NaPdSn in Pnma; r2SCAN; density ρ: 6.31 g/cc; energy above the convex hull of competing phases: -20 meV per atom; cohesive energy (E_coh): 3.25 eV atom⁻¹; D(EF): 0.31 per eV per atom